Computed values

When ScIr2Pb [Fm-3m] is calculated with DFT (r2SCAN), the net magnetic moment μ is 0.3 μB per atom.